With r²SCAN, we obtain for AuIn2S in R-3m a bare Drude plasma energy of 5.30 eV, a minimum unscreened plasma energy over polarizations of 5.17 eV, a lowest plasmon energy of 12.36 eV, a LSPR quality factor −ε′/ε″ (λ = 633 nm) of 0.44, a solar absorptance of an opaque sample of 37 % and a T_vis of a 10 nm film of 25 %.

With r²SCAN, we obtain for tetragonal AlGa7La2 in P-4m2 a bare Drude plasma energy of 4.63 eV, a minimum unscreened plasma energy over polarizations of 3.48 eV, a lowest plasmon energy of 13.47 eV, a LSPR quality factor −ε′/ε″ (λ = 633 nm) of 0.20, a solar absorptance of an opaque sample of 34 % and a T_vis of a 10 nm film of 16 %.

Calculations on orthorhombic RhCa3 in Cmcm with r²SCAN+rVV10 yield a bare Drude plasma energy of 3.31 eV, a minimum unscreened plasma energy over polarizations of 3.07 eV, a lowest plasmon energy of 9.55 eV, a LSPR quality factor −ε′/ε″ (λ = 633 nm) of 0.44, a solar absorptance of an opaque sample of 41 % and a T_vis of a 10 nm film of 39 %.

With r²SCAN, we obtain for hexagonal PtNi6Sb in P-6m2 a bare Drude plasma energy of 3.71 eV, a minimum unscreened plasma energy over polarizations of 3.45 eV, a lowest plasmon energy of 14.96 eV, a LSPR quality factor −ε′/ε″ (λ = 633 nm) of 0.44, a solar absorptance of an opaque sample of 33 % and a T_vis of a 10 nm film of 23 %.

With r²SCAN, we obtain for tetragonal CuPtSc2 in P4/mmm a bare Drude plasma energy of 5.78 eV, a minimum unscreened plasma energy over polarizations of 5.54 eV, a lowest plasmon energy of 12.99 eV, a LSPR quality factor −ε′/ε″ (λ = 633 nm) of 0.68, a solar absorptance of an opaque sample of 39 % and a T_vis of a 10 nm film of 52 %.

Calculations on Sc2Rh4ZnIn in P4/mmm with r²SCAN yield a bare Drude plasma energy of 4.31 eV, a lowest plasmon energy of 13.15 eV, a LSPR quality factor −ε′/ε″ (λ = 633 nm) of 0.31, a solar absorptance of an opaque sample of 44 %, a T_vis of a 10 nm film of 34 % and a width of the photon-energy range with hyperbolic dispersion of 0.00 eV.

With r²SCAN, we obtain for cubic Rh7Te in Fm-3m a bare Drude plasma energy of 5.91 eV, a lowest plasmon energy of 21.25 eV, a LSPR quality factor −ε′/ε″ (λ = 633 nm) of 0.59, a solar absorptance of an opaque sample of 25 %, a T_vis of a 10 nm film of 12 % and a mean imaginary dielectric constant ε₂ due to interband transitions at wavelengths of 800 to 2500 nm of 75.

Calculations on tetragonal Ga2PdIrBa in P4/nmm with r²SCAN yield a bare Drude plasma energy of 4.14 eV, a minimum unscreened plasma energy over polarizations of 3.09 eV, a lowest plasmon energy of 11.57 eV, a LSPR quality factor −ε′/ε″ (λ = 633 nm) of 0.19, a solar absorptance of an opaque sample of 39 % and a T_vis of a 10 nm film of 27 %.

Calculations on cubic CuIrTiMg in F-43m with r²SCAN yield a bare Drude plasma energy of 4.53 eV, a lowest plasmon energy of 14.20 eV, a solar absorptance of an opaque sample of 45 %, a T_vis of a 10 nm film of 25 % and a mean imaginary dielectric constant ε₂ due to interband transitions at wavelengths of 800 to 2500 nm of 30.

With r²SCAN, we obtain for orthorhombic Sc4YS6 in Cmcm a bare Drude plasma energy of 3.24 eV, a minimum unscreened plasma energy over polarizations of 1.02 eV, a lowest plasmon energy of 1.99 eV, a transparency bandwidth above the plasmon resonance of 0.00 eV, a LSPR quality factor −ε′/ε″ (λ = 633 nm) of 0.39 and a solar absorptance of an opaque sample of 56 %.

With r²SCAN, we obtain for orthorhombic PdCa2Ba in Cmcm a bare Drude plasma energy of 2.31 eV, a minimum unscreened plasma energy over polarizations of 2.22 eV, a lowest plasmon energy of 8.40 eV, a LSPR quality factor −ε′/ε″ (λ = 633 nm) of 0.73, a solar absorptance of an opaque sample of 40 % and a T_vis of a 10 nm film of 50 %.

Calculations on tetragonal Pt3Ca5 in I4/mcm with r²SCAN yield a bare Drude plasma energy of 2.48 eV, a minimum unscreened plasma energy over polarizations of 2.39 eV, a lowest plasmon energy of 9.97 eV, a LSPR quality factor −ε′/ε″ (λ = 633 nm) of 0.31, a solar absorptance of an opaque sample of 46 % and a T_vis of a 10 nm film of 39 %.

Calculations on hexagonal Rh3PrB2 in P6/mmm with r²SCAN yield a bare Drude plasma energy of 4.93 eV, a minimum unscreened plasma energy over polarizations of 3.23 eV, a lowest plasmon energy of 12.65 eV, a LSPR quality factor −ε′/ε″ (λ = 633 nm) of 0.21, a solar absorptance of an opaque sample of 41 % and a T_vis of a 10 nm film of 30 %.

Calculations on YZnSi in P-6m2 with r²SCAN yield a bare Drude plasma energy of 4.46 eV, a minimum unscreened plasma energy over polarizations of 4.01 eV, a lowest plasmon energy of 14.91 eV, an onset of interband transitions of 0.86 eV, a solar absorptance of an opaque sample of 53 % and a T_vis of a 10 nm film of 29 %.

With r²SCAN, we obtain for orthorhombic Pd2YCaSi4 in Amm2 a bare Drude plasma energy of 5.00 eV, a minimum unscreened plasma energy over polarizations of 3.70 eV, a lowest plasmon energy of 16.08 eV, a solar absorptance of an opaque sample of 44 %, a T_vis of a 10 nm film of 37 % and a width of the photon-energy range with hyperbolic dispersion of 0.00 eV.

With r²SCAN+rVV10, we obtain for orthorhombic ZnY3C3 in Pmma a bare Drude plasma energy of 2.66 eV, a minimum unscreened plasma energy over polarizations of 1.63 eV, a lowest plasmon energy of 12.19 eV, a solar absorptance of an opaque sample of 56 %, a T_vis of a 10 nm film of 50 % and a width of the photon-energy range with hyperbolic dispersion of 0.00 eV.